DFT results

The reaction O-H* + MoOCl4 → O-MoOCl3* + HCl at a full inhibitor layer of acetylacetone (enol) (bound by Hacac + OH* → C5H7O2* + H2O; 3.6 per nm²), less one molecule per cell, on amorphous Al2O3 with 7.2 OH per nm² (1.11 nm² cell) was studied in r2SCAN+rVV10 (remark: not checked against measurements; one patch of a glass that a learned potential made; the slab has a lower form), where its reaction energy from the separated reactants to the adsorbed products equals -1.03 eV and its net reaction energy with reactants and products at infinite separation equals -0.68 eV.
Within r2SCAN ΔSCF on r2SCAN+rVV10 geometries, a Co atom (bonded to 7 C, and to Hf of the surface) of intact adsorbed CoCp(CO)2 on hydroxylated m-HfO2(-111) with terminal and bridging OH coverages of 2.3 and 2.3 nm⁻² (coverage 0.76 per nm²) (remark: its lab check passed, but had no case like this; its calibration, in a metal, may not carry over; a bond of the surface opens; less sure for a transition metal in a compound) is found to have a Co 2p3/2 binding energy (referenced to the vacuum level of the adsorbate-free surface, calibrated to one measured line) of 785.14 eV.
Within r2SCAN-D4//ωB97X-D3(BJ), the gas-phase ion-pair formation e⁻ + HfCl2(NMe2) → HfCl(NMe2)⁺ + Cl⁻ + e⁻ (remark: not checked against measurements) is found to have a thermochemical threshold Eth(0 K) of 8.26 eV.
Within transition-state theory on PBE0-D3(BJ), the gas-phase reaction Sc(OMe)3 + NH3 → Sc(NH2)(OMe)2 + MeOH (remark: not checked against measurements; the saddle lies below the separated products; the reactants first form a complex; the barrier from the reactants' complex may be much higher) is found to have a common logarithm of the pseudo-unimolecular rate constant in s⁻¹ at 200 °C with the co-reactant at 100 Pa of -0.2, a common logarithm of the pseudo-unimolecular rate constant in s⁻¹ at 300 °C with the co-reactant at 100 Pa of 1.2 and a common logarithm of the pseudo-unimolecular rate constant in s⁻¹ at 400 °C with the co-reactant at 100 Pa of 2.2.
The coherent twin boundary on (111) in Pt (Fm-3m) (under 3% compressive strain along the plane's normal, counting the work against that constant stress) was studied in LDA on r2SCAN geometries (remark: not checked against measurements), where its fault energy per unit area equals 203 mJ/m².
Cleavage through a sheet of Ti on Co sites in the (0001) plane of Co (P63/mmc) (4.78 Ti per nm² or 1 per 4 primitive cells of the plane, neutral cell, cut between atomic planes 1.98 Å apart) was studied in GGA-PBEsol, where its decohesion stress at 2.2 Å opening without atomic relaxation equals 6.79 GPa.
Within r2SCAN+rVV10, the reaction B2H6(g) → BH3* + BH3(g) (dissociative adsorption) at the two atoms of one dimer (bare Ge and bare Ge) on otherwise H-covered Ge(001)-(2×1) with an in-plane strain of −3.0% (2.41 nm² cell) (remark: this method missed its lab check on barriers; a lower path may exist; no saddle was found) is found to have an Ea (relative to the adsorbed state) of 1.41 eV and a ΔE‡_overall, largest rise from any state to a subsequent one, desorption step included of 1.41 eV.
The reaction Ru(tmm)(CO)3 → Ru(tmm)(CO)2* + CO (Ru(tmm)(CO)3 = tricarbonyl(trimethylenemethane)ruthenium) at a full inhibitor layer of aniline (bound by aniline + OH* → C6H6N* + H2O; 4.2 per nm²), less one molecule per cell, on Cu2O(100) with a bridging OH density of 5.6 nm⁻², as a model of the native oxide on Cu (1.43 nm² cell, gas at 10 Pa) was studied in transition-state theory on optB88-vdW//r2SCAN+rVV10 (remark: not checked against measurements; from a constrained structure, not a true saddle; with estimated vibrations), where its activation energy for reaction out of the adsorbed state from the Arrhenius equation at 250 °C equals 1.91 eV, its log10 k_fwd (k_fwd in s⁻¹, adsorbed reactant) at 250 °C equals -6.0, its log10 of the backward rate constant (s⁻¹) at 250 °C equals 12.0 and its log10 of the probability of reaction per gas-surface collision at 250 °C equals -16.6.
Within GGA-PBEsol, MgNi2Sn (Fm-3m) (remark: not checked against measurements) is found to have a (ħω_p)² of 42.1 eV².
a near-interface N dangling bond back-bonded to two Si and one Ga for Si3N4 on polar GaN faces (1.4 Å into the amorphous Si3N4 from interface 1, the Ga face, (0001), of GaN against Si3N4) was studied in TASK (remark: one site in one model; one charge is only metastable; the glass itself may hold the carrier; the same calculation in HSE06 missed its lab check), where its defect transition level (0/-1) above EV of GaN equals 0.11 eV.
Within r2SCAN+rVV10, a single Ir adatom on bare NiSi(010), in the setting Pnma, whose b is the shortest axis (remark: this method missed its lab check on metal adatoms; the thin slab distorts; the surface is metastable, as it has a lower form; one such structure, met by chance) is found to have an E_ads relative to the isolated atom, incorporated or surface-restructured configuration of -8.393 eV.
interstitial H near the interface of amorphous Al2O3 on amorphous InGaZn4O7 (3.9 Å into the amorphous InGaZn4O7 from interface 2, bonded to 1 O at charge +1, bonded to 1 In + 1 Zn at charge -1, Fermi level at the VBM of amorphous InGaZn4O7, against H2 molecules) was studied in r²SCAN (remark: one site in one model; includes a wider rearrangement of the stack; its depth differs with its charge; not checked against measurements), where its ΔHf (q = +1) equals -1.52 eV.
near-interfacial V_O in an amorphous ZrO2/SiO2 bilayer, both layers amorphous (0.8 Å into the amorphous SiO2 from interface 1, total charge +1, reaction: H in the O vacancy → the vacancy + H on a nearby anion) was studied in HSE (remark: one path at one site in one model; not checked against measurements), where its activation barrier in the forward direction equals 1.08 eV, its activation energy for the reverse reaction, Ea,r equals 1.71 eV and its reaction energy (negative = exothermic) equals -0.63 eV.
Within B3LYP-D4/C-PCM, the wet-etch step in which NH3 in water breaks the Si-O bond of the SiO2 cluster model SiF3-OSi(OH)3 (3 further explicit waters, etchant at 1 mol/L, associative path) (remark: this method missed its lab check) is found to have a free energy difference at 25 °C between the two points that fix the ωB97M-V barrier (upper minus lower) of 75.7 kJ mol⁻¹.
Within LAK on r2SCAN geometries, an O atom (neighbours Ga at 1.84 Å (which has 4 O), Zn at 2.06 Å (4 O), In at 2.25 Å (6 O); 2.88 Å from the defect) at interstitial H (charge 0; as H on metal; nearest metals Zn at 1.6 Å, Ga at 2.6 Å, Zn at 3.2 Å, Ga at 3.4 Å and In at 3.4 Å) in amorphous In-Ga-Zn-O (In:Ga:Zn = 1:2:1) (remark: a learned potential made the glass; the structure isn't a minimum in HSE06; this form is never the stable one in HSE06) is found to have an A_iso(¹⁷O) of -34.1 MHz, a principal ¹⁷O hyperfine coupling constant of smallest magnitude of -19.3 MHz, an intermediate-magnitude principal value of the ¹⁷O hyperfine tensor of -19.7 MHz and a principal value of A(¹⁷O) with the largest magnitude of -63.3 MHz.
Mo(CO)6 adsorbed on a full inhibitor layer of pivalic acid (bound by tBuCOOH + OH* → C5H9O2* + H2O; 2.8 per nm²), less one molecule per cell, on amorphous SiO2 with 4.1 OH per 100 Å² of surface (1.45 nm² cell, gas at 10 Pa) was studied in transition-state theory on rev-vdW-DF2//r2SCAN+rVV10 (remark: not checked against measurements; one patch of a glass that a learned potential made; the slab has a lower form; with estimated vibrations), where its log10 θeq of the intact molecule at 250 °C, neglecting reactions equals -7.8.